## Sn3GeO8 (Immm, no. 71), germanium-on-tin antisite, site 4f at 0.25 0.5 0
r2SCAN with HSE06 band edges results
E_ZPL (electron capture, initial charge +1): 2.36 eV
E_rel (e⁻ capture at q = +1): 1.07 eV
average phonon energy ⟨ħω⟩ for electron trapping at a defect of charge +1: 56 meV
lower bound on the Huang–Rhys factor S for electron capture in charge state +1: 19.1
classical barrier height E_b for radiationless electron capture at defect charge +1: 0.38 eV
luminescence peak if a centre of charge +1 captures an electron radiatively: 1.28 eV